DFT results

We ran RPBE//rev-vdW-DF2 on nitrogen loss from adsorbed N2O (N2O* → NO* + N*) on the Rh(111) slab carrying 1.9 preadsorbed C5H4Me groups per nm² (periodic surface cell of 1.57 square nanometres) (remark: not checked against measurements) and found that its reaction energy E_rxn, non-interacting separate adsorbates is -1.59 eV.
When a free-standing 0.71 nm thick (001) film of Os2Al3 [I4/mmm] (5 atomic layers, both faces Al-terminated and cut 1.26 Å above the next Os layer, 300 K, current along [110]) is calculated with PBEsol on rescaled r²SCAN geometries (remark: not checked against measurements), the width-normalized ballistic conductance is 4.34 G₀/nm, the ballistic conductance per unit cross-sectional area is 0.476 ×10¹⁵ S/m², the ballistic conductance per unit area relative to bulk is 0.821 and the conductivity relative to bulk at the same constant relaxation time is 1.00.
We ran PBEsol on rescaled r²SCAN geometries on the Si-C pair (Si on Ru's site and interstitial C) in hexagonal elemental ruthenium (Ru) [P6_3/mmc, #194] (supercell: 96 sites, separation: 2.05 Å, shared host neighbors: none, Ru neighbors of C: 5) (remark: not checked against measurements; the interaction reaches far, so further shells and periodic images may matter) and found that its binding energy of the complex (positive if association is favoured) is -0.162 eV.
We ran r²SCAN with half a core hole on an O atom (neighbours Ga at 1.87 Å (which has 4 O), In at 2.07 Å (5 O), In at 2.24 Å (6 O); 1.81 Å from the defect) at an O vacancy (charge +2; the missing O was bonded to 2 In and 1 Ga; nearest metals Ga at 2.1 Å, In at 2.3 Å, In at 3.2 Å, In at 3.2 Å and Zn at 4.0 Å) in a-InGaZnO4 (low density, 4.75 g/cc) (remark: such values missed their lab check; a learned potential made the glass; includes a lasting rearrangement of the glass) and found that its shift in the O K-edge absorption threshold with respect to the same atom without the defect is 0.50 eV and its centre-of-gravity shift of the O K-edge absorption spectrum with respect to the same atom in the defect-free cell is 0.12 eV.
We ran HSE06 on r²SCAN geometries on a Zn atom (bonded to 4 O; 3.07 Å from the defect) at an O vacancy holding two H (charge 0; as two H on metals; the missing O was bonded to 1 Ga and 3 Zn; nearest metals Ga at 1.8 Å, Zn at 2.1 Å, Zn at 2.2 Å, Zn at 3.1 Å and Zn at 3.2 Å) in a-Ga-Zn-O (cation ratio Ga:Zn = 1:2) (remark: such values missed their lab check; a learned potential made the glass; includes a lasting rearrangement of the glass) and found that its electric quadrupole interaction constant C_Q(⁶⁷Zn) is 12.9 MHz.
We ran r²SCAN molecular dynamics on the recoil ejection of SiF from the surface of Si(110), with one H on each top Si atom, then modified (H replaced by F: 2.4 per nm²) (kick along the outward normal to the group SiF as a whole, which has 3 Si-Si bonds to the surface and whose Si lies 1.31 Å below the highest atom, 1.25 nm² cell at 0 K, one trajectory after a recoil of 10.07 eV) and found that its peak restoring force F_max on SiF is 4.19 eV/Å, its distance risen by the SiF when the restoring force peaks is 1.34 Å, its polar emission angle of SiF on clearing the surface is 37 degrees, its lateral KE of the ejected SiF as it comes clear is 0.40 eV, its rovibrational kinetic energy of SiF as it clears the surface is 0.54 eV and its slab kinetic energy as SiF clears the surface is 0.80 eV.
When Ag on Al's site in Al2SbAs [P-4m2] (an ordered alloy) is calculated with DD-RSH-CAM, the most positive thermodynamically stable charge state is 0.00 e and the lowest stable net charge is -2 e.
When a Si atom (in Cl5Si2; bonded to 3 Cl and Si) of the adsorbed product of the step S-H* + Si2Cl6 → S-Si(SiCl3)Cl2* + HCl (SiCl3 = trichlorosilyl) on zinc-blende ZnS(110), with one H2S for each top Zn, a third of them split into SH and H (coverage 0.82 per nm²) is calculated with PBEsol ΔSCF on r²SCAN+rVV10 geometries (remark: not checked against measurements; the surface is metastable, as it has a lower form; the product may have lower forms), the chemical shift ΔEb of the silicon 2p3/2 binding energy relative to silicon bonded to 3 chlorine atoms and to silicon in Si2Cl6 vapour is -1.49 eV.
When H3PO4-assisted hydrolysis of the Si-O bond in the SiH(CH3)2-OSiH3 cluster model of a silylated oxide or low-k film, in aqueous solution (plus 3 explicit H2O, etchant conc. 1 M, proceeding associatively) is calculated with ωB97M-V/C-PCM//B3LYP-D4 (remark: this method missed its lab check), the Gibbs free energy barrier at 25 °C (largest rise from the reactants or any preceding minimum) is 106.5 kJ mol⁻¹ and the log₁₀(k_TST/s⁻¹) per bond (25 °C, [etchant] = 1 M) is -5.9.
When incoming N atom adsorbed on Mo(110) with 3.6 PF3 per nm² already on the surface (periodic surface cell of 1.12 square nanometres) is calculated with rev-vdW-DF2, the d_min(N–Mo), adsorbate N to surface Mo is 1.94 Å.
When a 6-atom Al cluster on α-cristobalite SiO2(101) with 2.4 OSiMe3 and 2.4 OH per nm² (lowest flat-lying form) is calculated with r²SCAN+rVV10 (remark: the flat form isn't level), the minimum Al–Al distance within the cluster is 2.48 Å, the closest contact with a surface H atom is 3.06 Å, the net spin magnetization of the cluster by Hirshfeld partitioning is 0.0 Bohr magnetons and the cluster–substrate binding energy excluding the relaxation of the detached cluster (positive = bound) is 0.51 eV.
We ran PBEsol ΔSCF on r²SCAN+rVV10 geometries on a C atom (bonded to H and 2 N; C-N 1.33 to 1.35 Å) of intact adsorbed 1,2,4-triazole on hydroxylated monoclinic ZrO2(-111), with 4.5 bridging OH per nm² (coverage 0.75 per nm²) (remark: not checked against measurements) and found that its core-level C 1s binding-energy shift (relative to C bonded to H and 2 N in gaseous triazole, 1.32 and 1.36 Å from its heavy neighbours) is -0.89 eV.